Calculated properties

C1 Ge1 Si4 (space group P3m1, #156) by HSE06 (remark: doubtful: it includes the strain energy of another functional's geometry) → enthalpy of formation 0.4 eV atom⁻¹
CsCl-type CoFe, under biaxial strain of +4.5% in the (110) plane by PBEsol → density of electronic states g(E) within roughly 0.2 eV on either side of the Fermi level 0.791 states/eV per atom, average v_F 3.656 10⁵ m/s, electron spin polarization in an energy window around E_F -61.91 %, maximum local spin moment 2.766 Bohr magnetons, magnetocrystalline anisotropy energy (positive for an easy axis) -0.068 meV per atom, K_MCA (> 0 for an easy axis) -0.943 MJ/m³; vs observed: unstrained Fe0.5Co0.5 (alloy): magnetic anisotropy constant -0.0068 MJ/m³ (293 K, K1; composition in %); unstrained CoFe (CuZn type, Pm-3m): ordered moment 3 μB (for Fe, ordered state)